Compound  Symmetry  Method  Result
rhombohedral Zr₂CO  R3̄m  MACE-MPA-0 (machine-learned potential)  elastic modulus C44 98.48 GPa; νH 0.303; aggregate compressional wave velocity VP 7.227 km s⁻¹; isotropic aggregate VS 3.839 km s⁻¹; elastic Debye temperature θD 547.3 K
hexagonal AuAgCa₂P₂  P6̄m2  PET-OMat-S (machine-learned potential)  elastic modulus C44 27.68 GPa